Computed values

* KAgC2 [P4_2/mmc]: PBEsol electron effective mass 0.36 m_0
* La2AgGa2 (100) surface [P4/mbm], film thickness 14.2 Å: PBEsol calculated energy band gap 0.00 eV
* YSc3O6 [Pmn2_1]: LDA (remark: doubtful: it includes the strain energy of another functional's geometry) heat of formation -3.78 eV atom⁻¹
* TaW3Mo2 [P4/mmm]: MACE-MPA-0 (machine-learned potential) elastic stiffness c44 108.7 GPa, VRH Poisson's ratio 0.326, longitudinal wave speed c_L in a polycrystal 5.692 km/s, v_t (polycrystal) 2.891 km/s, Debye temperature from elastic wave velocities 380.9 K
* TaAg3Pt [Cm]: PBEsol electronic density of states near the Fermi level (within about 0.4 eV) 0.417 states/eV per atom, Hill-averaged shear modulus G_H 61.69 GPa, Young's modulus E in the Hill approximation 165.3 GPa, highest Γ-point phonon frequency of the simulation cell 198.1 cm-1, VRH Poisson's ratio 0.339, longitudinal wave speed c_L in a polycrystal 4.217 km/s
* ordered W0.4Mo0.6 (110) surface [I4/mmm], film thickness 6.7 Å: r2SCAN specific surface energy 3.32 J/m2
* ordered Ta0.25Nb0.75S2 [Imm2]: r2SCAN+D3(BJ) electronic density of states near the Fermi level (within about 0.4 eV) 0.645 states/eV per atom, alloy formation enthalpy from the P63/mmc parent compounds TaS2 and NbS2 -2.076 meV/atom
* TlTaF6 [R-3], neutral Tl vacancy (V_Tl), relative to the pure elements, supercell of 32 atoms: N12 (remark: doubtful: it includes the strain energy of another functional's geometry) formation enthalpy 4.52 eV
* Ca2In4O7N [P1], intermediate pair: HSE06 (remark: doubtful: it includes the strain energy of another functional's geometry) defect–defect interaction energy (negative if attractive) 0.064 eV
* Ca2AlNbO6 [P21/c]: r2SCAN (remark: doubtful) hole effective mass (harmonic mean over directions) 3.619 m_0
* Ti4ZnInO2 [P-6m2], neutral antisite Zn on the Ti sublattice (Zn_Ti) (site 2 of 2), relative to the pure elements, supercell of 32 atoms: HSE06 (remark: doubtful: it includes the strain energy of another functional's geometry) formation enthalpy 0.97 eV
* mitrofanovite Pt3Te4, Ir on the Pt site (Ir_Pt) (next to 3 Pt and 3 Te), 1 out of 12: r2SCAN unit-cell parameter a 4.006 Å, lattice parameter c 36.96 Å, ⟨d_NN⟩ (dopant site, 6-fold coordination) 2.659 Å, change in cell volume per atom -0.099 %
* Fe7Ir [P4/mmm]: LDA electronic density of states near the Fermi level (within about 0.4 eV) 1.016 states/eV per atom, spin polarization P close to the Fermi level 13.26 %, largest atomic spin magnetic moment 2.331 μB
* Ta3B2 [P4/mbm], F substituting for B, 1 in 12: HSE06 (remark: doubtful: it includes the strain energy of another functional's geometry) energy of substitution 1.48 eV
* Zr2TiS4Se2 [Cm], atomically thin sheet, number of layers: 1: HSE06+D3(BJ) (remark: doubtful) conduction band minimum below the vacuum level 5.16 eV
* wurtzite ZnS [P6_3mc], Ni on the Zn site (Ni_Zn), 1 out of 18: PBEsol net magnetic moment of the simulation cell (spin only) 2 μB, largest atomic spin magnetic moment 1.160 μB